NiZn₁₅Sn₁₆Sb₁₆As₁₆ (P1, triclinic); r²SCAN+rVV10; maximum on-site magnetic moment 0.89 Bohr magnetons; spontaneous magnetization 0.00 T; magnetic energy difference ΔE = E_other − E_FM (lowest-energy other order) -6 meV per magnetic atom